- La3GaAl3 (P-1), Ba substituting for La (14-fold site), 1 in 12: PBEsol (remark: doubtful: the cells may differ in a second way, such as a distortion that only some of them made, so their differences needn't come from the stated change) ΔE_sub 1.1 eV
- Pt3Al (P4/mbm), substitutional tin impurity at the platinum site (Sn_Pt) (site 3 of 3), substitution level 1/24: PET-OMAD-S (machine-learned potential) (remark: doubtful: a label or description may not fit the structure that was computed) ΔE_sub -0.1 eV
- NiAs-type SnCu, substitutional antimony impurity at the tin site (Sb_Sn), substitution level 1/16: r2SCAN+SOC ΔE_sub 0.1 eV
- ScCuZrSe4 (Imma), substitutional cadmium impurity at the scandium site (Cd_Sc), substitution level 1/4: PBEsol ΔE_sub 3.9 eV
- NbNiB (P-62m), Hf substituting for Nb, 1 in 9: r2SCAN ΔE_sub -0.2 eV
- Pt12GaSn3 (P4/mmm), substitutional gold impurity at the platinum site (Au_Pt) (site 2 of 5), substitution level 1/24: rev-vdW-DF2 (remark: doubtful: it includes the strain energy of another functional's geometry) ΔE_sub 0.6 eV
- NiSi (Pmmn), substitutional aluminum impurity at the nickel site (Al_Ni), substitution level 1/16: N12 ΔE_sub 2.4 eV
- ordered GaP0.5Sb0.5 (I-42d), substitutional sulfur impurity at the phosphorus site (S_P), substitution level 1/10: rev-vdW-DF2 (remark: doubtful: it includes the strain energy of another functional's geometry) ΔE_sub 0.2 eV
- cubic BaFeO3 (Pm-3m), B substituting for O, 1 in 24: WC (remark: doubtful: it includes the strain energy of another functional's geometry) ΔE_sub -0.2 eV
- NbTi5C6 (P2/m), substitutional oxygen impurity at the carbon site (O_C) (site 2 of 4), substitution level 1/24: PBEsol ΔE_sub -4.1 eV
- CdZn5S3Se3 (Cm), Li substituting for Zn (site 3 of 5), 1 in 15: PBEsol+D3(BJ) (remark: doubtful: it includes the strain energy of another functional's geometry) ΔE_sub 0.0 eV
- Ru2Ge3 (P-4c2), substitutional sulfur impurity at the germanium site (S_Ge) (5-fold site), substitution level 1/24: r2SCAN+rVV10 (remark: doubtful: this method may have relaxed the cell to another structure than the given one) ΔE_sub 1.3 eV
- La2YNi2B2N3 (I4/mmm), O substituting for N (next to 1 B), 1 in 15: HSE06 ΔE_sub -2.4 eV
- CaZnHf2N4 (Cmcm), substitutional lutetium impurity at the calcium site (Lu_Ca), substitution level 1/4: SG4 (remark: doubtful: it includes the strain energy of another functional's geometry) ΔE_sub -0.7 eV
- AlB2-type VB2 (P6/mmm), W substituting for V, 1 in 8: r2SCAN ΔE_sub 2.0 eV
- La2PtGe3 (Pmm2), substitutional potassium impurity at the lanthanum site (K_La) (next to 8 Ge and 4 Pt), substitution level 1/8: HSE06 ΔE_sub 2.8 eV